- SrPt2SiAl (space group I-4m2): DFT-r2SCAN density of states within about 0.2 eV of the Fermi energy 0.439 states/eV per atom, directionally averaged bare plasma frequency 5.647 eV, bare in-plane plasma frequency ωp,ab 6.504 eV, c-axis Drude plasma frequency 3.325 eV, orientation-averaged ρλ product 11.63 10⁻¹⁶ Ω m², resistivity–mean free path product in the basal plane 8.814 10⁻¹⁶ Ω m²
- V-Pd compound VPd2 (space group No. 71): rev-vdW-DF2 density of states within about 0.2 eV of the Fermi energy 0.852 states/eV per atom, avg. Fermi velocity vF 3.957 10⁵ m/s
- Cu2OSe (space group No. 122): DFT-PBEsol density of states within about 0.2 eV of the Fermi energy 0.873 states/eV per atom
- Ti-Ru-Ag-Al compound TiRu2AgAl2 (space group No. 65): WC density of states within about 0.2 eV of the Fermi energy 0.561 states/eV per atom
- scandium sulfide Sc3S2 (space group No. 166), +2.4% [0001] uniaxial strain, lateral dimensions fixed: LAK density of states within about 0.2 eV of the Fermi energy 0.784 states/eV per atom
- LaIr2B2N (space group No. 139), +1.6% [001] uniaxial strain, lateral dimensions fixed: DFT-HSE06 density of states within about 0.2 eV of the Fermi energy 0.101 states/eV per atom, strain energy 3.556 meV atom⁻¹, uniaxial stress (+ tensile, − compressive) 5.740 GPa
- Au-Ag-In compound Au4AgIn (space group No. 12), +0.8% axial strain in the [001] direction: optB86b-vdW density of states within about 0.2 eV of the Fermi energy 0.319 states/eV per atom
- Sr-Mg-Au compound SrMgAu2 (space group No. 123): DFT (LDA) density of states within about 0.2 eV of the Fermi energy 0.451 states/eV per atom
- scandium carbide Sc5C (space group No. 166): DFT (LDA) density of states within about 0.2 eV of the Fermi energy 1.360 states/eV per atom
- cobalt nickel boride CoNiB2 (space group No. 38), under 12 GPa pressure: HSE12s density of states within about 0.2 eV of the Fermi energy 0.292 states/eV per atom, avg. Fermi velocity vF 5.676 10⁵ m/s
- corundum-type divanadium trioxide (space group No. 167): DFT-PBEsol density of states within about 0.2 eV of the Fermi energy 0.304 states/eV per atom, spin polarisation near the Fermi level 23.07 %, max. atomic spin moment ms 0.868 μB; vs measured: ordered moment 1.2 μB (for V)
- Li-In compound Li2In (space group No. 63): DFT-r2SCAN density of states within about 0.2 eV of the Fermi energy 0.253 states/eV per atom, directionally averaged bare plasma frequency 5.423 eV, orientation-averaged ρλ product 15.74 10⁻¹⁶ Ω m²
- Ba-Rh-Ga compound BaRhGa (space group No. 129): PBEsol+SOC density of states within about 0.2 eV of the Fermi energy 0.392 states/eV per atom
- BaCaAu2Ag2 (space group P-3m1): LDA (VWN) density of states within about 0.2 eV of the Fermi energy 0.303 states/eV per atom
- lead zinc tin telluride Pb2ZnSnTe4 (space group No. 166): OFR2 density of states within about 0.2 eV of the Fermi energy 0.055 states/eV per atom
- CrB-type YGe (space group Cmcm): MS-PBEl density of states within about 0.2 eV of the Fermi energy 0.487 states/eV per atom, avg. Fermi velocity vF 4.771 10⁵ m/s